Simulation summary

crystal; space group; case; theory; computed band gap [eV]
HfFeGe(001) surface; P4/nmm; 6.2 Å film; PBEsol+DMFT; 0.0
In2GaTe2Se; I4mm; -; r2SCAN+D4; 0.0
AgHg2AlS4(100) surface; I-42m; 14.4 Å film; vdW-DF3-opt1; 0.9
Ba6PdAg5(010) surface; Cmmm; 16.7 Å film; r2SCAN+D3(BJ)-ATM; 0.0
Ag7Cu3; P4/mmm; (110) surface, 4.0 Å film; DFT (PBEsol); 0.0
SrPd2Sb; Pnma; -; DFT (PBEsol); 0.0
CsThS2F; P21/m; -; hybrid DFT (HSE06); 4.0
Ti5VIr6(001) surface; Immm; 12.1 Å film; DFT (PBEsol); 0.0